Simulation summary

- O interstitial in amorphous In-Ga-O (In:Ga = 1:1), at a site where it rests at charge 0 as a peroxide ion, with O bonded to Ga at 1.94 Å, In at 2.27 Å, and O bonded to Ga at 1.89 Å, Ga at 2.07 Å, Fermi level at the conduction band minimum, against ½O2: DD-PBE0 (remark: a learned potential made the glass; not checked against measurements, and a related check on crystals missed; one site in one model) energy of formation for charge state 0 0.80 eV, energy of formation for charge state -2 -1.25 eV
- amorphous phase of In-Ga-Zn-O with 3:2:1 cation stoichiometry, Ga atom (bonded to 5 O; 2.49 Å from the defect) at an O vacancy holding two H (charge +2; as one H on metal and a hydroxyl; the missing O was bonded to 2 In and 2 Ga; nearest metals Ga at 1.7 Å, In at 2.3 Å, In at 2.4 Å, Ga at 2.6 Å and In at 3.5 Å): LAK on r2SCAN geometries (remark: such values missed their lab check; a learned potential made the glass) ⁷¹Ga QCC (C_Q) -18.5 MHz